## Ti5MnSb2 (I4/mcm)
r2SCAN results
hyperbolic bandwidth: 0.00 eV
C* (CIE L*C*h): 3
lightness index L*: 77
a*: 1
CIE b*: 3
smallest principal plasma frequency ħω_p: 1.97 eV